First-principles data

Task: estimate the revPBE result for Pb2SSe in Pmm2, No. 25 (remark: without LO-TO splitting).
Answer: highest Γ-point phonon frequency 98 cm^-1

Task: estimate the GGA-PBE result for ReO3-type tungsten(VI) oxide (-1% [110] uniaxial strain) (remark: without LO-TO splitting).
Answer: highest Γ-point phonon frequency 584 cm^-1

Task: estimate the GFN1-xTB (tight binding) result for GeSi9 in I-4m2, No. 119 (remark: without LO-TO splitting).
Answer: highest Γ-point phonon frequency 440 cm^-1

Q: What does r2SCAN meta-GGA give for MgZnO2 in P-3m1, No. 164 (+1.2% [11-20] uniaxial strain) (remark: without LO-TO splitting)?
A: The highest Γ-point phonon frequency is 662 cm^-1.